{"formula": "gas-phase ligand-exchange reaction HfCl4 + SiH2Cl2 → HfHCl3 + SiHCl3", "xc": "CCSD(T)//ωB97X-D3(BJ)", "remark": "not checked against measurements", "ΔrH(298 K) [kJ/mol]": 108.1}
{"formula": "gas-phase reaction cyclo[CH2CH2CH2CH2CH2CH2CH2CH2] → cyclo[CH2CH2CH2CH2CH2CH2CH2CH] + H", "xc": "CCSD(T)//PBE0-D3(BJ)", "ΔrH(298 K) [kJ/mol]": 393.8}
{"formula": "gas-phase reaction cyclo[C(CH2CH3)(SiCl3)CHCHCHCH] → EtCp + SiCl3", "xc": "CCSD(T)//PBE0-D3(BJ)", "remark": "not checked against measurements", "ΔrH(298 K) [kJ/mol]": 307.9}
{"formula": "gas-phase reaction Mg(iPr-amd)2 + NH3 → Mg(NH2)(iPr-amd) + HiPr-amd", "case": "iPr-amd: N,N'-diisopropylacetamidinato", "xc": "PBE0-D3(BJ)", "remark": "not checked against measurements", "ΔH_rxn at 298 K [kJ/mol]": 120.0, "molar reaction entropy Δ_rS_m at 298 K and 1 bar [J/(mol K)]": 65}
{"formula": "gas-phase reaction SiHCl3 → SiCl3 + H", "xc": "ωB97M(2)//PBE0-D3(BJ)", "remark": "not checked against measurements", "ΔrH(298 K) [kJ/mol]": 388.3}
{"formula": "gas-phase reaction HfI4 + SiH(OSiH3)3 → HfHI3 + SiI(OSiH3)3", "case": "second reactant: a molecular model of a hydride; surface modeled: silica", "xc": "ωB97M-V//ωB97X-D3(BJ)", "remark": "not checked against measurements", "ΔrH(298 K) [kJ/mol]": 99.8, "Gibbs free energy of the products relative to the reactants at 100 °C and 1 bar [kJ/mol]": 89.8, "Gibbs free energy of the products relative to the reactants at 200 °C and 1 bar [kJ/mol]": 86.6, "Gibbs free energy of the products relative to the reactants at 300 °C and 1 bar [kJ/mol]": 83.3, "Gibbs free energy of the products relative to the reactants at 400 °C and 1 bar [kJ/mol]": 79.9}
{"formula": "gas-phase reaction SnH3Br → SnH2 + HBr", "xc": "PBE0-D3(BJ)", "remark": "not checked against measurements", "ΔH_rxn at 298 K [kJ/mol]": 181.1, "molar reaction entropy Δ_rS_m at 298 K and 1 bar [J/(mol K)]": 140}
{"formula": "gas-phase reaction Zr(iBu)(OMe)3 → ZrH(OMe)3 + Me2C=CH2", "xc": "PBE0-D3(BJ)", "remark": "not checked against measurements", "ΔH_rxn at 298 K [kJ/mol]": 108.7, "molar reaction entropy Δ_rS_m at 298 K and 1 bar [J/(mol K)]": 158}
{"formula": "gas-phase reaction GaMe2(NEt2) → GaHMe2 + EtN=CHMe", "xc": "ωB97M-V//PBE0-D3(BJ)", "remark": "not checked against measurements", "ΔH_rxn at 298 K [kJ/mol]": 119.8, "Gibbs free energy change of the reaction at 298 K and 1 bar [kJ/mol]": 65, "Gibbs free energy change of the reaction at 500 K and 1 bar [kJ/mol]": 26, "Gibbs free energy change of the reaction at 700 K and 1 bar [kJ/mol]": -13}
{"formula": "gas-phase reaction Si(NHiPr)(OMe)3 → Si(NH2)(OMe)3 + propene", "xc": "r²SCAN-D4//PBE0-D3(BJ)", "remark": "not checked against measurements", "ΔH_rxn at 298 K [kJ/mol]": 69.7}
{"formula": "gas-phase reaction WCl6 → WCl5 + Cl", "xc": "r²SCAN+rVV10//PBE0-D3(BJ)", "remark": "spin-orbit coupling is treated only roughly", "ΔrH(298 K) [kJ/mol]": 241.5}
{"formula": "SnCl4 + SiH2 → Sn(SiH2Cl)Cl3 (insertion, gas phase)", "xc": "PW6B95-D3(BJ)//ωB97X-D3(BJ)", "ΔrH(298 K) [kJ/mol]": -281.4}
{"formula": "gas-phase silylation TiCpCl3 + SiH4 → Ti(SiH3)Cl3 + CpH", "xc": "PBE0-D3(BJ)//ωB97X-D3(BJ)", "remark": "not checked against measurements", "ΔrH(298 K) [kJ/mol]": 182.2}
{"formula": "the gas-phase oxidative addition RhCl(CO)2 + CH3CH2I → Rh(C2H5)ClI(CO)2", "xc": "PBE0-D3(BJ)//ωB97X-D3(BJ)", "remark": "the same calculation in ωB97M-V missed its lab check on transition metals' reaction enthalpies", "ΔrH(298 K) [kJ/mol]": -69.8}
{"formula": "gas-phase reaction (CH3)3CNH2 → CH3C(CH3)CH3 + NH2", "xc": "ωB97M-V//PBE0-D3(BJ)", "remark": "not checked against measurements", "ΔrH(298 K) [kJ/mol]": 356.2}
{"formula": "gas-phase reaction PH2Et → PH + C2H6", "xc": "ωB97M(2)//PBE0-D3(BJ)", "remark": "not checked against measurements", "ΔH_rxn at 298 K [kJ/mol]": 194.0}